compound  space group  system  method  remark  result
HfSi3O8  P2  -1.5% biaxial strain in the (001) plane  DFT (PBE)  -  volume 8.7 Å³ per atom
LuTaO4  R-3m  -  DFT (PBE)  -  hole mass (harmonic mean over directions) 0.766 m_e
RuNiSi4  R-3m, rhombohedral  -  MACE-MPA-0 (machine-learned potential)  without LO-TO splitting  highest zone-center phonon frequency 343 cm⁻¹
BaMgOS  R3m, rhombohedral  -  DFT (PBEsol)  -  volume 19.6 Å³ per atom
TiTa2AlC2  P3m1, trigonal  +3.38% shear strain between [11-20] and [0001]  LAK  -  density of states within about 0.4 eV of the Fermi level 0.310 states/eV per atom
ordered MoTe1.5S0.5  -  freestanding sheet, +2.4% biaxial strain in its plane  HSE06@PBE  -  calculated smallest direct gap 1.301 eV
GaAlAsSb  P3m1, trigonal  -  DFT (PBE)  -  lattice constant a 4.225 Å; lattice constant c 13.89 Å; density 4.537 g/cm³; mean distance to the nearest neighbour 2.556 Å
Si7C  Amm2, orthorhombic  -1.2% biaxial strain in the (001) plane  Tersoff (force field)  -  energy relative to the unstrained cell 3.034 meV/atom; mean in-plane stress, positive in tension -2.409 GPa
simple cubic bismuth  -  -  r2SCAN meta-GGA  -  density of states within about 0.2 eV of the Fermi level 0.549 states/eV per atom
TaNb2N3  P21/m, monoclinic  +2% uniaxial strain along [001]  r2SCAN meta-GGA  -  volume 10.7 Å³ per atom
Mg2AsCl  R3m, rhombohedral  on the lattice of Mg2PCl  MACE-MPA-0 (machine-learned potential)  without LO-TO splitting  highest zone-center phonon frequency 374 cm⁻¹
MnFeCoIn  F-43m, cubic  -  optB88-vdW  -  density of states within about 0.2 eV of the Fermi level 1.371 states/eV per atom; mean Fermi velocity 1.670 10⁵ m/s; spin polarisation near the Fermi level -31.10 %; largest spin moment on one atom 2.658 μB